Within r2SCAN+U, CaPbTi2O6 [Amm2] is found to have a mass loss as O2 in the first decomposition step of 3.6 %.

YTiNbO6 [P21/c] was studied in r2SCAN+U, where its mass loss as O2 in the first decomposition step equals 1.6 %.